First-principles data

At the scalar-relativistic CCSD(T) level, a neutral Rb atom interacting with a neutral Ag atom in vacuum (lowest-energy electronic solution found, vs. two non-interacting atoms) (remark: not checked against measurements) shows an interatomic potential energy U(r) at r = 1 Å of 199.8 eV, an interatomic potential energy U(r) at r = 1.1 Å of 126.5 eV, an interatomic potential energy U(r) at r = 1.2 Å of 81.86 eV, an interatomic potential energy U(r) at r = 1.3 Å of 53.78 eV, an interatomic potential energy U(r) at r = 1.4 Å of 35.59 eV and an interatomic potential energy U(r) at r = 1.5 Å of 23.59 eV.
According to scalar-relativistic CCSD(T), an isolated pair of neutral Rb and Zr atoms (lowest electronic state found, relative to the separate atoms) (remark: not checked against measurements) has an interatomic potential energy U(r) at r = 1.5 Å of 31.14 eV, an interatomic potential energy U(r) at r = 1.6 Å of 21.72 eV, an interatomic potential energy U(r) at r = 1.8 Å of 10.43 eV, an interatomic potential energy U(r) at r = 2 Å of 4.946 eV, an interatomic potential energy U(r) at r = 2.2 Å of 2.317 eV and an interatomic potential energy U(r) at r = 2.4 Å of 1.073 eV.
According to scalar-relativistic MP2, a neutral Mg atom interacting with a neutral Rh atom in vacuum (lowest-energy electronic solution found, vs. two non-interacting atoms) (remark: not checked against measurements) has an interatomic potential energy U(r) at r = 1.8 Å of 0.689 eV, an interatomic potential energy U(r) at r = 2 Å of -1.001 eV and an interatomic potential energy U(r) at r = 2.2 Å of -1.536 eV.
According to scalar-relativistic Hartree-Fock, a neutral Ca atom interacting with a neutral Zn atom in vacuum (lowest-energy electronic solution found, vs. two non-interacting atoms) (remark: not checked against measurements) has an interatomic potential energy U(r) at r = 0.5 Å of 1120.1 eV, an interatomic potential energy U(r) at r = 0.6 Å of 589.2 eV, an interatomic potential energy U(r) at r = 0.7 Å of 336.7 eV, an interatomic potential energy U(r) at r = 0.8 Å of 207.9 eV, an interatomic potential energy U(r) at r = 0.9 Å of 135.5 eV and an interatomic potential energy U(r) at r = 1 Å of 90.82 eV.
At the scalar-relativistic LDA level, a neutral H atom interacting with a neutral N atom in vacuum (lowest-energy electronic solution found, vs. two non-interacting atoms) (remark: not checked against measurements) shows an interatomic potential energy U(r) at r = 0.6 Å of 7.271 eV, an interatomic potential energy U(r) at r = 0.7 Å of 1.017 eV, an interatomic potential energy U(r) at r = 0.8 Å of -2.108 eV and an interatomic potential energy U(r) at r = 0.9 Å of -3.549 eV.
According to scalar-relativistic CCSD(T), a neutral Ru atom interacting with a neutral Ag atom in vacuum (lowest-energy electronic solution found, vs. two non-interacting atoms) (remark: not checked against measurements) has an interatomic potential energy U(r) at r = 1 Å of 208.2 eV, an interatomic potential energy U(r) at r = 1.1 Å of 132.1 eV, an interatomic potential energy U(r) at r = 1.2 Å of 85.46 eV, an interatomic potential energy U(r) at r = 1.3 Å of 55.34 eV, an interatomic potential energy U(r) at r = 1.4 Å of 35.85 eV and an interatomic potential energy U(r) at r = 1.5 Å of 23.21 eV.
At the scalar-relativistic r²SCAN level, an isolated pair of neutral Cu atoms (lowest electronic state found, relative to the separate atoms) (remark: not checked against measurements) shows an interatomic potential energy U(r) at r = 0.25 Å of 8795.7 eV, an interatomic potential energy U(r) at r = 0.3 Å of 5707.0 eV, an interatomic potential energy U(r) at r = 0.35 Å of 3906.7 eV, an interatomic potential energy U(r) at r = 0.4 Å of 2627.0 eV, an interatomic potential energy U(r) at r = 0.45 Å of 1800.8 eV and an interatomic potential energy U(r) at r = 0.5 Å of 1269.7 eV.
At the scalar-relativistic r²SCAN level, an isolated pair of neutral Ga and Sb atoms (lowest electronic state found, relative to the separate atoms) (remark: not checked against measurements) shows an interatomic potential energy U(r) at r = 2.2 Å of -1.134 eV and an interatomic potential energy U(r) at r = 2.4 Å of -1.678 eV.
At the scalar-relativistic r²SCAN level, a neutral Zr atom interacting with a neutral Ta atom in vacuum (lowest-energy electronic solution found, vs. two non-interacting atoms) (remark: not checked against measurements) shows an interatomic potential energy U(r) at r = 0.8 Å of 589.6 eV, an interatomic potential energy U(r) at r = 0.9 Å of 356.0 eV and an interatomic potential energy U(r) at r = 1 Å of 216.5 eV.
According to scalar-relativistic r²SCAN, a neutral Al atom interacting with a neutral Tc atom in vacuum (lowest-energy electronic solution found, vs. two non-interacting atoms) (remark: not checked against measurements) has an interatomic potential energy U(r) at r = 0.2 Å of 10260.0 eV, an interatomic potential energy U(r) at r = 0.25 Å of 6291.0 eV, an interatomic potential energy U(r) at r = 0.3 Å of 4106.8 eV, an interatomic potential energy U(r) at r = 0.35 Å of 2836.7 eV, an interatomic potential energy U(r) at r = 0.4 Å of 2042.9 eV and an interatomic potential energy U(r) at r = 0.45 Å of 1483.3 eV.
At the scalar-relativistic MP2 level, a neutral Ar atom interacting with a neutral Cs atom in vacuum (lowest-energy electronic solution found, vs. two non-interacting atoms) (remark: not checked against measurements) shows an interatomic potential energy U(r) at r = 0.4 Å of 3165.3 eV, an interatomic potential energy U(r) at r = 0.45 Å of 2311.7 eV, an interatomic potential energy U(r) at r = 0.5 Å of 1739.3 eV, an interatomic potential energy U(r) at r = 0.6 Å of 1011.9 eV, an interatomic potential energy U(r) at r = 0.7 Å of 616.7 eV and an interatomic potential energy U(r) at r = 0.8 Å of 404.1 eV.
At the scalar-relativistic CCSD(T) level, a neutral V atom interacting with a neutral Re atom in vacuum (lowest-energy electronic solution found, vs. two non-interacting atoms) (remark: not checked against measurements; lacks spin-orbit coupling, which matters here) shows an interatomic potential energy U(r) at r = 1.6 Å of -0.935 eV.
At the scalar-relativistic PBE0 level, a neutral K atom interacting with a neutral Rh atom in vacuum (lowest-energy electronic solution found, vs. two non-interacting atoms) (remark: not checked against measurements) shows an interatomic potential energy U(r) at r = 1.2 Å of 43.86 eV, an interatomic potential energy U(r) at r = 1.3 Å of 27.38 eV, an interatomic potential energy U(r) at r = 1.4 Å of 16.67 eV, an interatomic potential energy U(r) at r = 1.5 Å of 9.767 eV, an interatomic potential energy U(r) at r = 1.6 Å of 5.423 eV and an interatomic potential energy U(r) at r = 1.8 Å of 1.258 eV.
According to scalar-relativistic LDA, an isolated pair of neutral Ge and Rb atoms (lowest electronic state found, relative to the separate atoms) (remark: not checked against measurements) has an interatomic potential energy U(r) at r = 1.3 Å of 43.13 eV, an interatomic potential energy U(r) at r = 1.4 Å of 29.16 eV, an interatomic potential energy U(r) at r = 1.5 Å of 19.74 eV, an interatomic potential energy U(r) at r = 1.6 Å of 13.38 eV, an interatomic potential energy U(r) at r = 1.8 Å of 6.052 eV and an interatomic potential energy U(r) at r = 2 Å of 2.531 eV.
At the scalar-relativistic CCSD(T) level, a neutral Cs atom interacting with a neutral Tl atom in vacuum (lowest-energy electronic solution found, vs. two non-interacting atoms) (remark: not checked against measurements) shows an interatomic potential energy U(r) at r = 1 Å of 388.1 eV and an interatomic potential energy U(r) at r = 1.1 Å of 251.3 eV.
At the scalar-relativistic ωB97M-V level, a neutral Ne atom interacting with a neutral I atom in vacuum (lowest-energy electronic solution found, vs. two non-interacting atoms) (remark: not checked against measurements) shows an interatomic potential energy U(r) at r = 1.8 Å of 4.308 eV, an interatomic potential energy U(r) at r = 2 Å of 2.152 eV, an interatomic potential energy U(r) at r = 2.2 Å of 1.047 eV, an interatomic potential energy U(r) at r = 2.4 Å of 0.491 eV, an interatomic potential energy U(r) at r = 2.6 Å of 0.216 eV and an interatomic potential energy U(r) at r = 2.8 Å of 0.085 eV.